Calculated properties

Calculations on In<sub>3</sub>AlN<sub>4</sub> (11-20) in No. 166 (thickness t = 8.0 Å) with PBEsol+D3 (remark: doubtful: it includes the strain energy of another functional's geometry) yield a surface energy of 2.13 J/m2.
With PET-OMAD-S (machine-learned potential), we obtain for ZrTi<sub>3</sub>Ge<sub>2</sub> in No. 42 a volume of 16.8 Å³/atom.
With HSE06, we obtain for a Mo-for-Ta substitution (Mo<sub>Ta</sub>) in KGeTaS<sub>5</sub> in No. 2 (site fraction 1/6) (remark: doubtful) a calculated widest gap near the Fermi level of 1.113 eV.
With r2SCAN+SOC, we obtain for the (100) surface of RuRh2Pt in I-4m2 (5.7 Å film) a work function of 5.05 eV.